Calculated properties

According to an optimally tuned hybrid, orthorhombic CaO₂ (calcium peroxide) (P2₁2₁2₁) has a computed band gap of 7.29 eV.
At the hybrid DFT (HSE06) level, orthorhombic Ba₂ZnAs₂ (Ibam) shows a computed band gap of 1.21 eV.
At the hybrid DFT (HSE06) level, orthorhombic RuP₄ (ruthenium tetraphosphide) (C222₁) shows a computed band gap of 1.53 eV. Experiment gives RuP4 (r, CdP4 type, P21/c) a band gap of 0.38 eV (powder, 300 to 500 K, thermal gap, twice the resistivity activation energy, resistivity vs temperature).
At the hybrid DFT (HSE06) level, cubic LiEuH₃ (Pm3̄m) shows a computed band gap of 0.73 eV.
At the hybrid DFT (HSE06) level, Cs3Mg2ZnBi3 (Pmmn) shows a computed band gap of 0.61 eV.
At the DFT-PBE level, BaPtGe3 (I4mm) shows a computed band gap of 0.00 eV.
According to DFT-PBE, rhombohedral MnCo₃NiAl₃ (R3̄m) has a computed band gap of 0.00 eV.
At the hybrid DFT (HSE06) level, orthorhombic PdI₂Br (Fddd) shows a computed band gap of 0.51 eV.